DFT results

Calculations on the (001) surface of Sr3Mg4In4 [Immm] (ending in SrIn2 over Sr) with DFT (r2SCAN) yield a workfunction of 3.5 eV.
Calculations on the (10-11) BaLaPt₂Zn₂ surface [#164] (terminated by a half layer of Ba, with Zn beneath) with DFT (r2SCAN) yield a workfunction of 2.9 eV.
Calculations on the (100) surface of Zr5Sb3 [Pnma] (ending in 2 Zr over Sb) with DFT (r2SCAN) yield a workfunction of 3.8 eV.
Calculations on the (0 0 1) Al₄CoGe₂Sc₂ surface [#139] (Sc-terminated, with Ge beneath) with DFT (r2SCAN) yield a workfunction of 3.2 eV.
Calculations on the (11-23) Ir₃ScSi₇ surface [#167] (Si-terminated, with Si and 2 Si beneath) with DFT (r2SCAN) yield a workfunction of 4.7 eV.
With DFT (r2SCAN), we obtain for the (101) surface of Mn3Co4Al [I4/mmm] (ending in half a plane of Al over Co) a workfunction of 4.4 eV.
Calculations on the (100) surface of A15 V3Ir [Pm-3n] (ending in V2Ir over V) with DFT (r2SCAN) yield a workfunction of 4.7 eV.
Calculations on the (1 1 0) Cu₂InTb₂ surface [#127] (Cu-terminated, with Tb₂Cu₂ beneath) with DFT (r2SCAN) yield a workfunction of 4.1 eV.
Calculations on the (1 1 0) η-CFe₆W₆ surface (terminated by a half layer of Fe, with W₂Fe₃C beneath) with DFT (r2SCAN) yield a workfunction of 4.2 eV.
With DFT (r2SCAN), we obtain for the (0 0 1) CeIr₂Si₂ surface [#139] (Ce-terminated, with Si beneath) a workfunction of 2.4 eV.
Calculations on the (001) surface of Nb4RhIr3 [Pmmm] (ending in NbRh over NbIr) with DFT (r2SCAN) yield a workfunction of 4.3 eV.
With DFT (r2SCAN), we obtain for the (1 0 0) NaCl-type manganese mononitride surface (MnN-terminated, with MnN beneath) a workfunction of 3.8 eV.